Computed values

When PbS3TeZn3 (space group Pm) is calculated with HSE06, the density is 5.273 g/cm³, the mean distance to the nearest neighbour is 2.438 Å, the lattice constant a is 5.978 Å, the lattice constant b is 4.089 Å, the lattice constant c is 8.143 Å and the β of the conventional cell is 97.13 °.
When the yttrium silver silicide YAgSi (space group P6_3mc) is calculated with PBEsol, the density is 6.295 g/cm³, the mean distance to the nearest neighbour is 2.695 Å, the lattice constant a is 4.368 Å, the lattice constant c is 7.178 Å and the mean distance from the Si site to its 10 nearest neighbours is 2.943 Å.
When the Pt-Cu compound PtCu3 (space group Pmmm) is calculated with r²SCAN, the density is 12.74 g/cm³, the mean distance to the nearest neighbour is 2.545 Å, the lattice constant a is 2.701 Å, the lattice constant b is 3.546 Å, the lattice constant c is 5.250 Å and the mean distance from the Pt site to its 12 nearest neighbours is 2.633 Å.
When BaCaAg4Sn4 (space group Cmmm) is calculated with r²SCAN, the density is 6.955 g/cm³, the mean distance to the nearest neighbour is 2.951 Å, the lattice constant a is 6.695 Å, the lattice constant b is 11.60 Å, the lattice constant c is 6.666 Å and the mean distance from Ba to its 16 nearest neighbours is 3.690 Å.
When Zr2PdN (space group P63/mmc) is calculated with r²SCAN, the density is 7.992 g/cm³, the mean distance to the nearest neighbour is 2.421 Å, the lattice constant a is 3.238 Å, the lattice constant c is 13.86 Å and the mean distance from the Zr site to its 3 nearest neighbours is 2.273 Å.
We ran HSE06 on the scandium yttrium aluminum nitride Sc4YAlN6 (space group Amm2) and found that its density is 4.575 g/cm³, its mean distance to the nearest neighbour is 2.143 Å, its lattice constant a is 4.545 Å, its lattice constant b is 4.540 Å, its lattice constant c is 13.36 Å and its mean distance from the Y site to its 6 nearest neighbours is 2.301 Å.
We ran r²SCAN on the Sc-Ag-Ga compound ScAg2Ga (space group P4/mmm) and found that its density is 7.416 g/cm³, its mean distance to the nearest neighbour is 2.902 Å, its lattice constant a is 3.521 Å, its lattice constant c is 5.966 Å and its mean distance from the Ag site to its 14 nearest neighbours is 3.091 Å.
We ran PBEsol on Cs3As (space group Fm-3m) and found that its density is 4.797 g/cm³, its mean distance to the nearest neighbour is 3.762 Å, its lattice constant a is 8.688 Å and its mean distance from the Cs site to its 8 nearest neighbours is 3.762 Å.
When the silver calcium tin chloride Ag2CaSnCl6 (space group R3) is calculated with r²SCAN, the density is 3.672 g/cm³, the mean distance to the nearest neighbour is 2.701 Å, the lattice constant a is 6.993 Å, the lattice constant c is 18.81 Å and the mean distance from the Ca site to its 6 nearest neighbours is 2.753 Å.
When the Mo-Ag-Ni compound MoAgNi2 (space group I4/mmm) is calculated with r²SCAN, the density is 10.11 g/cm³, the mean distance to the nearest neighbour is 2.578 Å, the lattice constant a is 4.209 Å, the lattice constant c is 5.956 Å and the mean distance from the Ag site to its 12 nearest neighbours is 2.711 Å.
When Hg4SSe3 (space group P3m1) is calculated with r²SCAN, the density is 7.753 g/cm³, the lattice constant a is 4.325 Å and the mean distance from the Hg site to its 4 nearest neighbours is 2.652 Å.
We ran r²SCAN on the La-Ag-Cu-In compound LaAgCuIn3 (space group P-6m2) and found that its density is 8.009 g/cm³, its mean distance to the nearest neighbour is 2.898 Å, its lattice constant a is 5.949 Å, its lattice constant c is 4.430 Å and its mean distance from the In site to its 8 nearest neighbours is 2.889 Å.
We ran r²SCAN on chalcopyrite In0.5Ga0.5P and found that its density is 4.481 g/cm³, its mean distance to the nearest neighbour is 2.416 Å, its lattice constant a is 5.691 Å, its lattice constant c is 11.28 Å and its mean distance from the P site to its 4 nearest neighbours is 2.460 Å.
When the lithium aluminum sulfide LiAlS2 (space group I-42d) is calculated with r²SCAN, the density is 2.056 g/cm³, the mean distance to the nearest neighbour is 2.305 Å, the lattice constant a is 5.569 Å, the lattice constant c is 10.21 Å and the mean distance from the Li site to its 4 nearest neighbours is 2.440 Å.
We ran r²SCAN on Co4GeSi3Y4 (space group I4mm) and found that its density is 5.868 g/cm³, its mean distance to the nearest neighbour is 2.515 Å, its lattice constant a is 5.530 Å, its lattice constant c is 13.85 Å, its mean distance from Si to its 4 nearest neighbours is 2.319 Å and its mean distance from Ge to its 4 nearest neighbours is 2.404 Å.
We ran r2SCAN+D3(BJ) on B2C8HgP8 (space group P-3m1) and found that its density is 2.077 g/cm³, its mean distance to the nearest neighbour is 1.625 Å, its lattice constant a is 8.851 Å, its lattice constant c is 6.671 Å and its mean distance from the P site to its first shell of neighbours is 1.561 Å.